First-principles data

We ran r²SCAN on LuY3La2O9 in No. 156 (uniaxial strain ∥ [0001]: -1.2%) and found that its elastic strain energy is 0.862 meV/atom and its tension-positive uniaxial stress is -1.401 GPa.
When ZnZr2O in No. 63 is calculated with N12 (remark: doubtful: it includes the strain energy of another functional's geometry), the enthalpy of formation is -1.37 eV/atom.
When Bi2Sb2Se3Te3 in No. 160 is calculated with r2SCAN+rVV10, the enthalpy of formation is -0.27 eV/atom.
When La2CoIr3B4C2 in C222 is calculated with r²SCAN, the atomic volume is 12.8 Å^3/atom.